Within r²SCAN+rVV10, the point defect Na(Al) in ordered AlSb0.5As0.5 [P-4m2] (ordered alloy) (remark: this charge state isn't settled) is found to have a Bader charge of the Na atom in charge state +1 of 0.81 e.
The point defect Na(Si) in zircon (ZrSiO4) was studied in r2SCAN meta-GGA (remark: this charge state isn't settled), where its Bader charge of the Na atom in charge state +3 equals 0.87 e, its Bader charge of the Na atom in charge state +2 equals 0.85 e, its Bader charge of the Na atom in charge state +1 equals 0.85 e, its Bader charge of the Na atom in charge state 0 equals 0.85 e and its Bader charge of the Na atom in charge state -3 equals 0.85 e.
Within r²SCAN+rVV10, the point defect Na(i) in cubic CdTe is found to have a Bader charge of the Na atom in charge state +1 of 0.83 e.